DFT results

polar Pca2₁ Hf₀.₅Zr₀.₅O₂ containing Pr on 18.8% of cation sites together with compensating O-site vacancies on 4.69% of O sites, zero stress, one Hf₁₃Zr₁₃Pr₆O₆₁ special quasirandom structure (SQS) by r2SCAN+rVV10 (remark: the polar phase is strongly distorted) -> effective coordination number (ECN) of Pr 7.3, mean Pr bond length 2.401 Å, effective coordination number (ECN) of Hf 6.5, mean Hf bond length 2.130 Å, effective coordination number (ECN) of Zr 6.4, mean Zr bond length 2.141 Å